Simulation summary

Q: What does HSE06 on r2SCAN geometries give for a Ga atom (bonded to 4 O at 1.80 to 1.86 Å) in amorphous InGaZnO4 (cooled at 270 K/ps) (defect-free, quenched sample 3) (remark: such values missed their lab check; a learned potential made the glass)?
A: The quadrupole coupling C_Q of ⁷¹Ga is 12.5 MHz.